Calculated properties

Q: What does r²SCAN on HSE06 geometries give for Co$_{\mathrm{Ti}}$ in rutile (titanium dioxide) (charge +1, spin 1, about C1 symmetry, nucleus: O with 1 Co at 1.81 Å and 2 Ti at 2.21 to 2.23 Å, with the most spin, mean of 2 alike) (remark: this charge is never the stable one)?
A: The nuclear quadrupole coupling constant of ¹⁷O is -6.19 MHz and the local spin population from Voronoi analysis is 0.602 electrons.

Q: What does r²SCAN on HSE06 geometries give for the (La$_{\mathrm{Zr}}$ + W$_{\mathrm{Hf}}$) complex in ordered Hf$_{0.5}$Zr$_{0.5}$O$_{2}$ (Pc) (polar orthorhombic phase, Hf and Zr in alternate (001) planes, charge -2, spin 3/2, about C1 symmetry, nucleus: O with 2 Zr at 2.01 to 2.14 Å and 1 W at 2.06 Å, 2.06 Å from the atom with the most spin) (remark: the sign means little, as η is near 1)?
A: The nuclear quadrupole coupling constant of ¹⁷O is -2.03 MHz.